Simulation summary

Formula	Functional	Remark	ΔE$_{seg}$ (reference: most stable solute site in bulk Rh, negative = segregation favored) [eV]
intergranular titanium diffusion along the Σ3(111)[1$\bar{1}$0] symmetrical tilt boundary in fcc rhodium	DFT-r2SCAN	this method missed its lab check	-0.10